At the r²SCAN+rVV10 with HSE06 band edges level, tetragonal Hg3CdS4 (space group I-42m) shows a p-type Fermi-level pinning energy relative to the valence band maximum of -0.08 eV and an n-type Fermi-level limit below the conduction band edge of -0.78 eV.
According to PBE0, Mg on Zn's site next to interstitial H in InGaZnO4 (space group P2/m) (an ordered alloy) has a pairing energy for (Mg_Zn–H_i)⁺¹ from Mg_Zn⁰ + H_i⁺¹ (positive means attraction) of 0.01 eV.
According to HSE06, Hf replacing Si neighboring F replacing O (Hf_Si–F_O) in quartz (silicon(IV) oxide) (space group P3221) (remark: shallow levels aren't counted) has a highest stable q of 1 e and a most negative thermodynamically stable charge state of -1 e.
According to r²SCAN, a cubic Nb3Ir(1 0 0) slab (space group Pm-3n) (Nb2Ir termination above Nb) has a WF of 4.38 eV.
At the r²SCAN+U level, a rhombohedral MgMn(CO3)2(01-12) slab (space group R-3) (a half-occupied layer of C2O2 termination above 2 O) shows a magnetization integrated within the sphere around each topmost Mn atom of 4.25 μB.
According to r²SCAN, a tetragonal YRu4B4(0 0 1) slab (space group I41/acd) (2 B termination above 2 Ru) has an outward shift δz of outer B atoms with respect to mid-slab of -0.10 Å.
At the r²SCAN level, a M-yttrium orthotantalate(1 1 0) slab (YO termination above O, from the bulk band edges) shows an E_vac − E_CBM of 0.96 eV.
According to HSE06, the Te vacancy neighboring the Cd vacancy (V_Te–V_Cd) in cadmium(II) telluride has a pairing energy for (V_Cd–V_Te)⁺² from V_Cd⁰ + V_Te⁺² (positive means attraction) of 0.74 eV and a pairing energy for (V_Cd–V_Te)⁰ from V_Cd⁻² + V_Te⁺² (positive means attraction) of 1.62 eV.
At the r²SCAN level, a rhombohedral Ba2CaPt7B2(10-11) slab (space group R-3m) (Ca termination above Pt) shows a WF of 2.83 eV.
At the r²SCAN+U level, a disordered solid solution of NixGe1−xO (x = 0.625) (space group Fm-3m) (remark: The cell didn't keep the structure that is given, since its atoms moved up to 1.1 Å from their sites and it was strained by 5%, so its values are those of a distorted form) shows a mean abs. μ_spin in Ni spheres of 1.64 μB.
According to r²SCAN, an orthorhombic BaMgSi(0 0 1) slab (space group Pnma) (Ba termination above Si, from the bulk band edges) has an E_vac − E_CBM of 1.64 eV.
According to r²SCAN with HSE06 band edges, In on Sr's site in Sr2In2O5 (space group C2/m) (remark: further charges may be stable) has a number of unpaired electrons (q = +1) of 0.00 and a number of unpaired electrons (q = 0) of 1.